DFT results

crystal; symmetry; system; method; remark; surface energy per unit area [J/m^2]
(11-20) rhombohedral Mn3Co3Si2 surface; R3m; 5.9-Å-thick slab; r2SCAN; -; 1.94
(100) tetragonal NaAlI4 surface; I-4; 7.1-Å-thick slab; PET-OMAD-S (machine-learned potential); -; 0.01
(110) monoclinic Ca2PtAs2 surface; C2/m; 7.9-Å-thick slab; PET-OMat-S (machine-learned potential); -; 0.85
(110) tetragonal Y4IrAg3 surface; P4/mmm; 9.9-Å-thick slab; vdW-DF-C09; doubtful: it includes the strain energy of another functional's geometry; 1.40
(110) cubic KVCl6 surface; F-43m; 17.0-Å-thick slab; SCAN+rVV10; doubtful: it includes the strain energy of another functional's geometry; 0.10
(001) tetragonal Co8Al surface; I4/mmm; 7.0-Å-thick slab; EAM (force field); -; 1.95
(11-20) trigonal HfNbCSn surface; P-3m1; 8.2-Å-thick slab; r2SCAN; -; 2.11
PdAgO2; C2/m; (100) surface, 5.7 Å film; MACE-MPA-0 (machine-learned potential); -; 0.83